First-principles data

chalcopyrite GaLiTe2 (No. 122) by r2SCAN+D3(BJ) -> hole effective mass (harmonic mean over directions) 0.374 m0
Ti3ZrSi4O16 (No. 5) by r²SCAN -> hole effective mass (harmonic mean over directions) 1.552 m0, energy relative to the composition-weighted average of ZrSiO4 and TiSiO4 in their I41/a forms 13.37 meV atom⁻¹
AlCu2BSe4 (No. 82) by PBEsol -> hole effective mass (harmonic mean over directions) 0.400 m0
CsLi2BiBr6 (R-3) by LDA -> hole effective mass (harmonic mean over directions) 1.984 m0
V2HgCdO6 (No. 1) by r2SCAN+D3(BJ) (remark: doubtful) -> hole effective mass (harmonic mean over directions) 0.557 m0
Hg2Cd3Zn5Se2Te8 (No. 6) by r²SCAN -> hole effective mass (harmonic mean over directions) 0.187 m0
Sn4GeS4Se6 (No. 8), ultrathin sheet, N = 2 layers by r2SCAN+D3(BJ) -> hole effective mass (harmonic mean over directions) 0.376 m0
Al2Si2SO5 (No. 8) by r²SCAN (remark: doubtful) -> hole effective mass (harmonic mean over directions) 2.116 m0
BiSb5SeTe8 (No. 8) by r2SCAN+rVV10 -> hole effective mass (harmonic mean over directions) 0.172 m0
Ca2HgI4 (R-3m) by r2SCAN+rVV10 -> hole effective mass (harmonic mean over directions) 4.727 m0
BiScSr2O6 (No. 148) by PBEsol (remark: doubtful) -> hole effective mass (harmonic mean over directions) 2.647 m0
Sn3GeSe4 (Cmc21) by r2SCAN+rVV10 -> hole effective mass (harmonic mean over directions) 0.425 m0, energy relative to the composition-weighted average of SnSe and GeSe in their Pnma forms 4.110 meV atom⁻¹